{"compound": "B1-phase ZnO with Li occupying 25% and Ga occupying 25% of cation sites", "system": "stress-free, one quasi-random Zn24Li12Ga12O48 cell", "method": "r2SCAN+rVV10", "remark": "this method missed its lab check", "total energy relative to the wurtzite structure [meV per formula unit]": -2.0}
{"compound": "zinc-blende phase of AlN in which calcium substitutes for 2.08% of the cations and oxygen for 2.08% of the anions", "system": "stress-free, one quasi-random Al47CaN47O cell", "method": "HSE06 on r2SCAN+rVV10 geometries", "remark": "not checked against measurements", "total energy relative to the wurtzite structure [meV per formula unit]": 57.9}
{"compound": "Li/B co-doped zinc-blende ZnO (4.17% Li and 4.17% B, as fractions of cation sites)", "system": "stress-free, one quasi-random Zn44Li2B2O48 cell", "method": "PBEsol", "remark": "not checked against measurements", "total energy relative to the wurtzite structure [meV per formula unit]": 16.1}
{"compound": "layered hexagonal (held flat) ZnO with Li on 16.7% of the cation sites and Sc on 16.7% of the cation sites", "system": "stress-free, one quasi-random Zn32Li8Sc8O48 cell", "method": "r2SCAN", "remark": "not checked against measurements", "total energy relative to the wurtzite structure [meV per formula unit]": 27.0}
{"compound": "rock salt Al0.67Sc0.33N with Ca on 8.33% of the cation sites and Ti on 8.33% of the cation sites", "system": "stress-free, one quasi-random Al24Sc16Ti4Ca4N48 cell", "method": "r2SCAN", "remark": "the same calculation in r2SCAN+rVV10 missed its lab check", "total energy relative to the wurtzite structure [meV per formula unit]": 94.3}
{"compound": "zinc blende AlN with Mg on 8.33% of the cation sites and Ge on 8.33% of the cation sites", "system": "stress-free, one quasi-random Al40Mg4Ge4N48 cell", "method": "r2SCAN+rVV10", "remark": "not checked against measurements", "total energy relative to the wurtzite structure [meV per formula unit]": 27.3}
{"compound": "zinc blende AlN with Ti on 8.33% of the cation sites and C on 8.33% of the anion sites", "system": "stress-free, one quasi-random Al44Ti4C4N44 cell", "method": "HSE06 on r2SCAN+rVV10 geometries", "remark": "not checked against measurements", "total energy relative to the wurtzite structure [meV per formula unit]": 54.0}
{"compound": "B1-phase GaN with Li occupying 8.33% and Zr occupying 16.7% of cation sites", "system": "stress-free, one quasi-random Ga36Zr8Li4N48 cell", "method": "HSE06 on r2SCAN+rVV10 geometries", "remark": "the same calculation in r2SCAN+rVV10 missed its lab check", "total energy relative to the wurtzite structure [meV per formula unit]": 521.6}